PET-OMAD-S (machine-learned potential) predicts that PbSnSi$_2$Ge$_4$ (space group I-4) has a bulk modulus of 59 GPa. SevenNet-0 (machine-learned potential) predicts that Mg$_3$Al$_3$InSc$_2$O$_{12}$ (space group Cm) has a bulk modulus of 155 GPa. MACE-MPA-0 (machine-learned potential) gives Zn4TeSe2O (space group P-42m) a bulk modulus of 61 GPa. PET-OMat-S (machine-learned potential) predicts that Ni$_2$CoRuSi$_8$ (space group R-3m) has a bulk modulus of 151 GPa. MACE-MPA-0 (machine-learned potential) predicts that Al$_3$Pt$_3$PdGe (space group P1) has a bulk modulus of 156 GPa. DFT (PBEsol) predicts that SnSiO$_4$ (space group I4$_1$md) has a bulk modulus of 215 GPa. Stillinger-Weber (force field) gives CdZn$_3$S$_2$SeTe (space group Cm) a bulk modulus of 76 GPa. r²SCAN+D3(BJ) gives Th2Se3S3 (space group Pm) a bulk modulus of 32 GPa. PET-OMat-S+D3(BJ) (machine-learned potential) predicts that Ag$_3$LiCl$_4$ (space group C2/m) has a bulk modulus of 44 GPa. DFT (PBE) gives Sr$_3$BaSi$_8$ (space group R32) a bulk modulus of 57 GPa. PET-OMat-S (machine-learned potential) predicts that Pd$_2$GeSi (space group Pmn2$_1$) has a bulk modulus of 134 GPa. SevenNet-0 (machine-learned potential) gives Al$_3$ScN$_4$ (space group Pm-3m) a bulk modulus of 300 GPa.